HfZrN2 [P4/mmm], (110) surface, 6.9 Å film; GGA-PBEsol (remark: doubtful: it includes the strain energy of another functional's geometry); surface energy 1.7 J/m2
PtNiSi2, (010) film, about 11 Å thick (on the ordered crystal's own axes), with Ge for the outermost Si; GGA-PBEsol; calculated band gap 0.0 eV
Mo, (001) film, about 8 Å thick, with Nb for the outermost Mo; MS2; density of states within about 0.2 eV of the Fermi level 1.073 states/eV per atom
LaOF [F-43m], (110) surface, 6.1 Å film; GGA-PBE; electron affinity 1.1 eV
monoclinic SnZrS4 [P2/m, #10], sheet, 1 monolayer; LDA; electron affinity 6.6 eV
α-cristobalite SiO2(001) slab, 8.8-Å-thick slab; LDA; ionization energy 8.4 eV; vs experiment: SiO2 (amorphous): ionisation energy 9.4 eV
monoclinic CdBrCl [Cm, #8]; PBE+D3(BJ); mean distance from Cl to its 3 nearest neighbours 2.670 Å; mean distance from Br to its 3 nearest neighbours 2.778 Å
trigonal GaIn3Se2S2 [P3m1, #156]; HSE06@PBE; calculated widest gap near the Fermi level 1.117 eV; calculated gap between filled and empty levels 1.117 eV
rhombohedral TiSiC2 [R3m, #160], neutral O_i, simulation box of 28 atoms; GGA-PBEsol; calculated widest gap near the Fermi level 1.093 eV; calculated gap between filled and empty levels 1.093 eV
tetragonal Ti2PbMgO6 [I4mm, #107]; MACE-MPA-0 (machine-learned potential); energy of formation -2.7 eV/atom
rhombohedral AlScO3 [R3c, #161]; GGA-PBE; mean electronic relative permittivity 4.208; long-wavelength refractive index (mean over directions) 2.051; birefringence (extraordinary less ordinary index) -0.061
orthorhombic ordered Hf0.5Zr0.5O2(010) slab [Pmmn, #59], 5.4-Å-thick slab; RPBE (remark: doubtful: it includes the strain energy of another functional's geometry); surface energy 1.4 J/m2
orthorhombic GaAl2As3(010) slab [Imm2, #44], 12.2-Å-thick slab; SCAN (remark: doubtful: it includes the strain energy of another functional's geometry); surface energy 0.9 J/m2
monoclinic Ni3PdRu4Si4 [Pm, #6], neutral Pd_Si (next to 2 Ni, 2 Pd and 5 Ru), 24-atom supercell, referenced to the pure elements; r²SCAN; defect formation energy 2.8 eV
hexagonal NbMg14Ca [P-6m2, #187]; r²SCAN; density of states within about 0.4 eV of the Fermi level 0.538 states/eV per atom
rhombohedral Cu4Ni [R-3m, #166]; MACE-MPA-0 (machine-learned potential) (remark: without LO-TO splitting); top optical phonon 247 cm-1